tetragonal GeS2 [I-42d] by GW (G₀W₀@PBE) => calculated band gap 3.52 eV [measured: GeS2 (amorphous): optical gap 3.15 eV]